Relaxed structures from a DFT study of perovskite SrZrO3 with 1 C for Zr in 8 formula units; stress-free

They can include metastable forms, forms that only their symmetry keeps from distorting, and reference structures, such as a clean host or a free molecule. Many lattices were held, and may come from another functional. Learned potentials proposed many of the starting structures, and made any amorphous part.

A crystal, started in the perovskite structure (1 C, 24 O, 8 Sr and 7 Zr atoms), loosely relaxed in PBEsol with the lattice free:
40
Lattice="8.1843 0.0196 0.0679 0.0197 8.1705 0.0137 0.0678 0.0137 8.1793" pbc="T T T"
O 2.361 5.651 0.045
O 5.917 5.881 0.079
Sr 4.069 8.013 0.138
Sr 4.277 4.095 0.374
O 4.143 1.827 1.572
O 1.808 8.14 1.602
O 6.591 0.03 1.778
O 0.06 5.678 1.908
Zr 2.142 2.004 2.096
Zr 6.168 2.016 2.084
Zr 2.082 6.094 2.062
O 0.051 2.32 2.231
Zr 6.218 6.204 2.166
O 2.476 4.047 2.32
O 4.146 6.506 2.309
O 5.886 4.108 2.382
O 2.371 1.625 3.928
Sr 0.201 0.093 3.989
Sr 0.067 4.117 4.031
O 5.663 1.827 4.112
O 1.8 6.251 4.132
Sr 4.099 3.9 4.213
O 6.558 6.504 4.174
Sr 4.044 8.097 4.399
O 6.403 4.092 5.847
O 4.155 5.803 5.814
O 8.038 1.629 5.86
O 1.874 3.782 6.014
Zr 6.222 2.033 6.141
Zr 2.136 6.143 6.227
Zr 6.174 6.146 6.183
O 5.695 8.193 6.431
O 3.718 2.604 6.515
O 2.416 8 6.521
O 8.245 6.269 6.577
C 2.492 2.918 6.769
Sr 0.224 0.258 7.886
O 1.916 2.506 7.857
O 6.441 2.397 8.185
Sr 8.158 4.234 8.197

A crystal, started in the perovskite structure (1 C, 24 O, 8 Sr and 7 Zr atoms), loosely relaxed in PBEsol with the lattice free:
40
Lattice="8.1516 -0.0729 0.0113 -0.0728 8.1848 -0.013 0.0113 -0.013 8.1978" pbc="T T T"
O 5.917 1.697 0.027
Sr 0.081 0.146 0.11
O 2.409 1.642 0.226
Sr 8.041 4.189 0.196
O 5.806 4.071 1.73
O 0.011 2.318 1.794
O 2.312 4.079 1.826
O 3.99 6.627 1.781
Zr 2.058 2.015 2.042
Zr 2 6.143 2.048
Zr 5.98 6.16 2.002
Zr 6.093 2.008 2.095
O 8.072 5.827 2.202
O 6.424 -0.014 2.401
O 1.757 0.002 2.536
O 4.069 1.896 2.648
O 6.537 2.278 4.131
Sr 3.992 3.969 4.103
Sr 7.954 4.301 4.051
O 2.218 5.692 4.074
O 5.757 5.787 4.074
Sr 4.003 8.09 4.066
Sr 8.15 0.071 4.249
O 1.519 2.426 4.536
O 8.1 6.243 5.73
C 1.163 2.641 5.762
O 5.937 -0.06 5.88
O 4.212 2.366 5.946
O 2.384 7.973 5.87
Zr 6.068 2.041 6.132
Zr 1.98 6.144 6.094
Zr 6.056 6.049 6.162
O 0.304 1.845 6.331
O 1.526 3.73 6.364
O 6.527 4.042 6.445
O 4.019 5.641 6.439
Sr 3.962 8.128 7.866
Sr 3.92 3.722 8.038
O 1.653 6.27 8.176
O 6.381 6.427 8.172

A crystal, started in the perovskite structure (1 C, 24 O, 8 Sr and 7 Zr atoms), relaxed in PBEsol with the lattice free:
40
Lattice="8.1614 -0.0876 -0.065 -0.0876 8.1975 0.0476 -0.065 0.0477 8.1587" pbc="T T T"
Sr 7.92 -0.062 -0.011
O 6.675 2.226 -0.032
O 5.84 5.761 -0.002
Sr 7.907 4.357 0.078
O 5.766 -0.042 1.601
O 4.063 2.246 1.556
O 1.67 4.067 1.645
O 8.071 6.359 1.747
Zr 6.113 1.994 1.959
Zr 2.027 2.063 2.054
Zr 1.981 6.107 2.057
Zr 5.987 6.135 2.079
O 2.238 8.167 2.193
O -0.011 1.68 2.33
O 6.372 4.051 2.292
O 3.99 5.768 2.443
O 2.288 2.36 3.904
Sr 4.134 0.002 4.006
O 5.877 1.811 4.046
Sr 0.091 3.832 4.085
Sr 4.127 3.883 4.15
O 1.565 5.785 4.095
O 6.217 6.63 4.085
Sr 0.159 8.175 4.197
O 6.474 4.095 5.765
O 2.325 8.016 5.754
O 3.979 5.619 5.887
O 0.257 1.874 5.998
Zr 6.026 2.083 6.147
Zr 6.01 6.117 6.081
Zr 1.965 6.199 6.105
O 5.864 -0.006 6.405
O 4.189 2.402 6.469
O 1.456 3.691 6.543
O -0.088 6.449 6.498
C 1.131 2.46 6.765
O 1.566 1.839 7.816
Sr 3.802 0.276 7.928
Sr 3.816 4.203 8.112
O 2.289 6.281 8.154

A crystal, started in the perovskite structure (1 C, 24 O, 8 Sr and 7 Zr atoms), relaxed in r2SCAN+rVV10 with the lattice free:
40
Lattice="8.1753 -0.0774 -0.0648 -0.0773 8.2121 0.0477 -0.0647 0.0477 8.1799" pbc="T T T"
Sr 7.961 -0.049 -0.011
O 6.672 2.242 -0.033
O 5.853 5.782 -0.002
Sr 7.933 4.37 0.077
O 5.774 -0.034 1.61
O 4.075 2.261 1.575
O 1.676 4.073 1.671
O 8.092 6.38 1.757
Zr 6.126 2.005 1.964
Zr 2.032 2.064 2.059
Zr 1.99 6.121 2.065
Zr 6.002 6.156 2.084
O 2.258 8.183 2.169
O -0.006 1.678 2.312
O 6.387 4.066 2.299
O 4.002 5.779 2.437
O 2.292 2.323 3.918
Sr 4.123 0.031 4.033
O 5.924 1.812 4.058
Sr 0.089 3.848 4.095
O 1.589 5.797 4.107
O 6.233 6.638 4.096
Sr 4.12 3.898 4.159
Sr 0.148 8.211 4.221
O 6.488 4.109 5.786
O 2.32 8.037 5.793
O 3.991 5.646 5.903
O 0.269 1.89 6.03
Zr 6.026 6.137 6.097
Zr 1.971 6.211 6.122
Zr 6.039 2.096 6.162
O 5.885 0.003 6.415
O 4.194 2.402 6.458
O 1.478 3.702 6.542
O -0.082 6.455 6.51
C 1.151 2.479 6.778
O 1.588 1.874 7.833
Sr 3.814 0.266 7.955
Sr 3.832 4.206 8.132
O 2.284 6.279 8.177

A crystal, started in the perovskite structure (1 C, 24 O, 8 Sr and 7 Zr atoms), relaxed in LDA with the lattice free:
40
Lattice="8.0806 -0.0926 -0.0622 -0.0925 8.1227 0.0462 -0.0622 0.0464 8.0803" pbc="T T T"
Sr 7.846 -0.056 -0.008
O 6.631 2.211 -0.033
O 5.759 5.69 0
Sr 7.824 4.326 0.073
O 4.023 2.237 1.539
O 5.687 -0.046 1.564
O 1.636 4.026 1.628
O 7.984 6.308 1.719
Zr 6.051 1.968 1.937
Zr 2.005 2.037 2.026
Zr 1.955 6.048 2.043
Zr 5.921 6.077 2.062
O 2.231 8.09 2.165
O -0.011 1.635 2.299
O 6.319 4.01 2.281
O 3.943 5.7 2.454
O 2.255 2.326 3.877
Sr 4.094 -0.007 3.972
O 5.828 1.781 4.009
Sr 0.094 3.777 4.04
O 6.157 6.6 4.048
Sr 4.092 3.822 4.112
O 1.511 5.736 4.057
Sr 0.167 8.108 4.17
O 6.42 4.053 5.698
O 2.296 7.943 5.704
O 3.932 5.553 5.816
O 0.261 1.859 5.939
Zr 1.936 6.125 6.048
Zr 5.944 6.058 6.022
Zr 5.973 2.058 6.09
O 5.802 -0.009 6.361
O 4.139 2.38 6.405
O 1.449 3.672 6.475
O -0.094 6.395 6.459
C 1.132 2.445 6.696
O 1.569 1.832 7.743
Sr 3.753 0.271 7.85
Sr 3.765 4.159 8.029
O 2.276 6.215 8.079
